* ZrSb (Cmcm), (041) surface: DFT (r2SCAN) surface energy 1.12 J/m²
* CsPd3Te2 (P-3m1), (01-12) surface: r²SCAN+rVV10 surface energy 0.55 J/m²